First-principles data

formula	functional	remark	result
gas-phase reaction CI4 → CI3 + I	ωB97M(2)//PBE0-D3(BJ)	-	bond dissociation energy at 298 K (as an enthalpy) 162.1 kJ mol⁻¹
gas-phase reaction TiMe4 → TiMe3 + Me	r²SCAN-D4//PBE0-D3(BJ)	-	bond dissociation energy at 298 K (as an enthalpy) 262.1 kJ mol⁻¹
gas-phase reaction HfCl3(OMe) → HfCl3 + OMe	ωB97M-V//PBE0-D3(BJ)	not checked against measurements	bond dissociation energy at 298 K (as an enthalpy) 506.0 kJ mol⁻¹; reaction Gibbs energy, ΔrG, at T = 298 K and p = 1 bar 457 kJ mol⁻¹; reaction Gibbs energy, ΔrG, at T = 500 K and p = 1 bar 422 kJ mol⁻¹; reaction Gibbs energy, ΔrG, at T = 700 K and p = 1 bar 388 kJ mol⁻¹
gas-phase reaction VO(OEt)3 → VO(OEt)2 + OEt	ωB97M-V//PBE0-D3(BJ)	not checked against measurements; unsure, as CCSD(T) disagrees	bond dissociation energy at 298 K (as an enthalpy) 330.7 kJ mol⁻¹; reaction Gibbs energy, ΔrG, at T = 298 K and p = 1 bar 274 kJ mol⁻¹; reaction Gibbs energy, ΔrG, at T = 500 K and p = 1 bar 234 kJ mol⁻¹; reaction Gibbs energy, ΔrG, at T = 700 K and p = 1 bar 194 kJ mol⁻¹
gas-phase reaction TiCl3(OMe) → TiCl2(OMe) + Cl	r²SCAN-D4//PBE0-D3(BJ)	-	bond dissociation energy at 298 K (as an enthalpy) 417.0 kJ mol⁻¹
gas-phase reaction InH2(NH2) → InH2 + NH2	CCSD(T)//PBE0-D3(BJ)	not checked against measurements	bond dissociation energy at 298 K (as an enthalpy) 325.1 kJ mol⁻¹
gas-phase reaction Ga(NH2)(NMe2)2 → Ga(NH2)(NMe2) + NMe2	CCSD(T)//PBE0-D3(BJ)	not checked against measurements	bond dissociation energy at 298 K (as an enthalpy) 320.5 kJ mol⁻¹
the gas-phase reaction SnF3(OH) → SnF2(OH) + F	ωB97M(2)//PBE0-D3(BJ)	-	bond dissociation energy at 298 K (as an enthalpy) 454.7 kJ mol⁻¹
gas-phase reaction Sn(NH2)2 → Sn(NH2) + NH2	CCSD(T)//PBE0-D3(BJ)	not checked against measurements	bond dissociation energy at 298 K (as an enthalpy) 313.1 kJ mol⁻¹
gas-phase reaction PtBr → Pt + Br	PBE0-D3(BJ)	not checked against measurements; spin-orbit coupling is treated only roughly; a ground state's spin is unsure	bond dissociation energy at 298 K (as an enthalpy) 259.6 kJ mol⁻¹; entropy of reaction, ΔS_rxn (T = 298 K, P = 1 bar) 98 J/(mol K)
the gas-phase reaction ReI5 → ReI4 + I	PBE0-D3(BJ)	a ground state's spin is unsure	bond dissociation energy at 298 K (as an enthalpy) 138.2 kJ mol⁻¹; entropy of reaction, ΔS_rxn (T = 298 K, P = 1 bar) 147 J/(mol K)
the gas-phase reaction Ru(CO)4(N2) → Ru(CO)3(N2) + CO	CCSD(T)//PBE0-D3(BJ)	-	bond dissociation energy at 298 K (as an enthalpy) 105.0 kJ mol⁻¹